{"formula": "bond scission in adsorbed SiClF2 yielding SiF2* + Cl* on the Si/Ti-terminated (131) plane of the C54 polymorph of TiSi2 (Miller indices for a < b < c)", "xc": "optB88-vdW//rev-vdW-DF2", "remark": "the same calculation in rev-vdW-DF2 missed its lab check", "Ea from the adsorbed reactant [eV]": 0.00}
{"formula": "gas-phase dissociative electron attachment e⁻ + Zn(MeCp)2 → Zn(MeCp)⁻ (rearranged) + MeCp", "xc": "ωB97M-V//ωB97X-D3(BJ)", "remark": "not checked against measurements", "0 K thermochemical limit for the reaction [eV]": 0.70}
{"formula": "TiBr4(g) + 3/2 Si2H6(g) → TiSi(s) + 2 SiBr2(g) + 9/2 H2(g)", "xc": "ωB97M-V with measured sublimation enthalpies and rev-vdW-DF2's formation energy of the solid", "remark": "this method missed its lab check", "enthalpy change of the reaction at 298 K [eV]": 1.44}
{"formula": "clean monoclinic ZrO2(-111) slab", "case": "C atom (bonded to O and 2 C) of intact adsorbed acetylacetone (enol), surface coverage 0.75 nm⁻²", "xc": "PBEsol ΔSCF on r2SCAN+rVV10 geometries", "remark": "not checked against measurements; at best metastable, as a reacted form is lower", "C 1s XPS chemical shift with respect to the C atom of gaseous acetylacetone that is bonded to O and 2 C and lies 1.25, 1.43 and 1.50 Å from its non-hydrogen neighbours [eV]": -1.71}
{"formula": "amorphous SiO2 surface with an OH density of 4.1 nm⁻²", "case": "butanethiol adsorbed, lateral cell area: 1.45 nm²", "xc": "r2SCAN+rVV10", "remark": "not checked against measurements; one patch of a glass that a learned potential made; the slab has a lower form", "molecular adsorption energy (negative if bound) [eV]": -0.94}
{"formula": "reaction SiHOCH(CH2N(CH3)2)(CH3)* → SiOCH(CH2N(CH3)2)(CH3)* + H* on Ni/Si-terminated NiSi(010) (axes b < a < c)", "xc": "harmonic transition-state theory on RPBE//rev-vdW-DF2", "remark": "the surface itself rearranges; the barrier may be too low, as DFT didn't follow the whole path", "log₁₀ of the forward rate constant kf (s⁻¹) at 200 °C": 7.1, "log₁₀ of the forward rate constant kf (s⁻¹) at 300 °C": 8.2, "log₁₀ of the forward rate constant kf (s⁻¹) at 400 °C": 9.0, "base-10 logarithm of the per-site reverse rate constant in s⁻¹ at 300 °C and unit coverages": 4.2}
{"formula": "bare Ru(0001) surface", "case": "reaction EtSH → C2H5S* + H* (EtSH = ethanethiol), lateral cell area: 1.01 nm²", "xc": "rev-vdW-DF2//r2SCAN+rVV10", "remark": "not checked against measurements", "reaction energy before product desorption, relative to the separated reactants [eV]": -3.01}
{"formula": "isolated Ru adatom on Co(0001) with 25% Ta in the top layer", "xc": "RPBE", "remark": "the added element's arrangement is assumed", "nearest-neighbor Co distance at the saddle point of the minimum-barrier hop [Å]": 2.27, "adatom height at the transition state of the easiest hop, relative to the clean surface's outermost atom [Å]": 1.71, "Bader charge at the transition state of the lowest-barrier hop [e]": -0.33, "absolute Hirshfeld spin moment of the adatom at the saddle point of the easiest hop [Bohr magnetons]": 1.11}
{"formula": "an isolated pair of neutral Rb and Nb atoms", "case": "lowest electronic state found, positive if the Nb end is positive", "xc": "scalar-relativistic r2SCAN", "net electric dipole at a pair distance of 0.3 Å [D]": 0.93, "net electric dipole at a pair distance of 0.35 Å [D]": -1.72, "net electric dipole at a pair distance of 0.4 Å [D]": -1.70, "net electric dipole at a pair distance of 0.45 Å [D]": 1.18, "net electric dipole at a pair distance of 0.5 Å [D]": -0.65, "net electric dipole at a pair distance of 0.6 Å [D]": -1.49}
{"formula": "low-density a-InGaZnO4 model with ρ = 5.24 g·cm⁻³", "case": "Zn atom (bonded to 3 O at 1.89 Å), quenched structure 4, no defects", "xc": "HSE06 on r2SCAN geometries", "remark": "such values missed their lab check; a learned potential made the glass", "⁶⁷Zn quadrupolar coupling constant C_Q [MHz]": 56.2}
{"formula": "CO2 on unpassivated Cu2O(111)", "case": "molecular adsorption, coverage 0.81 nm⁻²", "xc": "r2SCAN+rVV10", "remark": "distant slab atoms move, so it may depend on the cell's size; the surface is metastable, as it has a lower form", "shortest O-Cu bond length between adsorbate and surface [Å]": 2.12, "largest-magnitude change in C-O bond length on adsorption (signed) [Å]": 0.013}
{"formula": "bare Cu(111)", "case": "reaction [C5H9O2]* + HfCp(NMe2)3 → NMe2* + [C5H9O2]Hf(C5H5)(NMe2)2* (HfCp(NMe2)3 = (cyclopentadienyl)tris(dimethylamido)hafnium) at a full inhibitor layer of pivalic acid (bound by tBuCOOH → C5H9O2* + ½ H2; 3.4 per nm²), less one molecule per cell,, 1.48 nm² cell", "xc": "optB88-vdW//r2SCAN+rVV10", "remark": "not checked against measurements; a product has no bond to the surface, and might desorb", "reaction energy before product desorption, relative to the separated reactants [eV]": -1.33}
{"formula": "Mo", "sg": "Im-3m", "case": "freestanding 0.73-nm-thick (111)-oriented thin film, 8-atomic-layer slab, ordered N adsorption on the top side at a coverage of 5.8 × 10¹⁴ atoms/cm²", "xc": "PBEsol on rescaled r2SCAN geometries", "remark": "not checked against measurements", "adsorption energy per N atom relative to ½ N2 (negative = bound, no ZPE) [eV]": -1.90}
{"formula": "diamond cubic Si", "sg": "Fd-3m", "case": "vacancy of Si next to interstitial H, charge 0, Cs symmetry, local vibrational mode: the 2nd highest of 3, a bend or wag of H across its bond to Si", "xc": "DFT (r2SCAN)", "harmonic wavenumber [cm⁻¹]": 616, "ω_harm (64-site cell, 1 k-point) [cm⁻¹]": 621, "harmonic wavenumber for ²⁸Si → ³⁰Si substitution at a site 1.49 Å from the H atom of the defect [cm⁻¹]": 615}
{"formula": "gas-phase reaction ZnCl(OH) → Zn(OH) + Cl", "xc": "PBE0-D3(BJ)", "Zn-Cl bond length to the leaving ligand in the reactant [Å]": 2.065, "total Wiberg-Mayer bond order to the dissociating ligand": 0.52, "relaxed bond force constant k_relaxed for the bond that dissociates [N/m]": 271, "q_Bader(LG), reactant (LG = leaving group) [e]": -0.56, "unrelaxed electronic dissociation energy [kJ mol⁻¹]": 440}
{"formula": "4H-SiC", "case": "Zn incorporated on the Si sublattice, 4H polytype, charge 0, spin 1, on the hexagonal site of Si, about Cs symmetry, nucleus: Zn with 4 C at 1.96 to 2.12 Å, part of the defect, 2.12 Å from the atom with the most spin", "xc": "PBEsol on HSE06 geometries", "remark": "the isotropic part lacks core polarization", "a_iso(⁶⁷Zn) [MHz]": -14.2, "b(⁶⁷Zn) (hyperfine convention A∥ = a + 2b) [MHz]": -4.70}
{"formula": "a-In–Ga–Zn–O with cation ratio In:Ga:Zn = 2:1:1", "case": "O atom (neighbours Zn at 1.90 Å (which has 4 O), In at 2.09 Å (6 O), In at 2.15 Å (7 O)), defect-free quenched configuration #2, spectral broadening 1 eV, measured ZnO peak used as the energy calibration standard", "xc": "LAK with a full core hole on r2SCAN geometries", "remark": "not checked against measurements; a learned potential made the glass", "O K-edge absorption intensity at the top of peak 1 of 5 (as a cross section) [Mb]": 0.82, "σ_peak (O K-edge, 2nd of 5 peaks) [Mb]": 0.82, "σ_abs at the 3rd of 5 O K-edge peaks [Mb]": 0.81, "O K-edge NEXAFS peak height (absolute cross section, 4th of 5 peaks) [Mb]": 0.36, "O K-edge NEXAFS peak height (absolute cross section, 5th of 5 peaks) [Mb]": 0.34}
{"formula": "gas-phase reaction HfF4(NHMe2) → HfF4 + HNMe2", "xc": "a collision-limit estimate on r2SCAN-D4//PBE0-D3(BJ)", "remark": "not checked against measurements", "maximum possible log10 k∞ at 200 °C, k∞ in s⁻¹": 5.6, "maximum possible log10 k∞ at 300 °C, k∞ in s⁻¹": 7.7, "maximum possible log10 k∞ at 400 °C, k∞ in s⁻¹": 9.2}
{"formula": "TiAlN2", "sg": "I41/amd", "xc": "DFT (r2SCAN)", "length of lattice vector a [Å]": 4.155, "unit-cell parameter c [Å]": 8.318}
{"formula": "H2S on H-terminated Ge(111), all top-layer Ge dangling bonds capped by H", "case": "molecular adsorption, coverage 0.80 nm⁻²", "xc": "r2SCAN+rVV10", "shortest nonbonded S···H distance between adsorbate S and surface H [Å]": 2.94, "largest-magnitude change in S-H bond length on adsorption (signed) [Å]": 0.002}
{"formula": "rearranged bare β-Ga2O3(010) after HCl adsorption to a coverage of 10.2 nm⁻²", "case": "lateral cell area of 1.37 nm²", "xc": "r2SCAN+rVV10", "remark": "a rebuilt layer, which a real surface needn't reach; from a provisional projection", "avg. ICOHP (Ga–O back bonds, intact), before modification, surface Ga binding 1 added Cl [eV]": -4.77, "⟨ICOHP⟩ of intact Ga–O backbonds, after modification, surface Ga with 1 added Cl [eV]": -4.47}
{"formula": "diamond (C)", "case": "Al–vacancy complex (Al_C–V_C), most stable geometry for each charge state", "xc": "DFT (r2SCAN)", "(2−/−) defect level above the top of the valence band [eV]": 2.44, "pressure dependence of the (-1/-2) level above EV, d(ET − EV)/dP [meV/GPa]": 1, "∂(E_CBM − ε(-1/-2))/∂P [meV/GPa]": 4}
{"formula": "bare W(110) surface", "case": "reaction Mo(CO)6 → Mo(CO)6* (between the inhibitors) at a full inhibitor layer of ethanol (bound by EtOH → C2H5O* + ½ H2; 6.7 per nm²), lateral cell area: 1.48 nm²", "xc": "r2SCAN+rVV10", "remark": "not checked against measurements; the inhibitors move aside, over an unknown barrier; the top may be a constrained point on the way into the layer", "ETS relative to the separated reactants [eV]": 2.13, "activation energy from the adsorbed state [eV]": 2.55}
{"formula": "clean monoclinic HfO2(-111) slab", "case": "O atom (bonded to C, and to Hf of the surface) of intact adsorbed acetic acid, surface coverage 0.76 nm⁻²", "xc": "HSE06 ΔSCF on r2SCAN+rVV10 geometries", "remark": "its lab check passed, but had no case like this; at best metastable, as a reacted form is lower", "O 1s BE (vs. E_vac of the adsorbate-free surface, one-point calibration to experiment) [eV]": 536.22, "O 1s core-level shift with respect to the substrate line [eV]": 0.74}